Simulation summary

formula	functional	result
ligand-exchange pathway from SiBr$_{4}$ + SiH$_{2}$I$_{2}$ to SiBr$_{3}$I + SiH$_{2}$BrI in the gas phase	ωB97X-D3(BJ)	Si-I distance (new bond in the first product) 2.39 Å; Si-I Mayer bond order (new bond in the first product) 1.25; Hirshfeld charge on the Si in the first product 0.23 e; Si-Br distance (new bond in the second product) 2.20 Å; Si-Br Mayer bond order (new bond in the second product) 1.17; Hirshfeld charge on the Si in the second product 0.27 e
the gas-phase abstraction SiH2I2 + SiCl3 → SiH2I + SiCl3I	ωB97X-D3(BJ)	Si-I distance (reacting bond in the first reactant) 2.41 Å; Si-I Mayer bond order (reacting bond in the first reactant) 1.18; Hirshfeld charge on the Si in the first reactant 0.24 e